Pd3Cu2In2 in C2/m, No. 12 by PBEsol+SOC → density of states N(E) averaged over approximately E_F ± 0.2 eV 0.359 states/eV per atom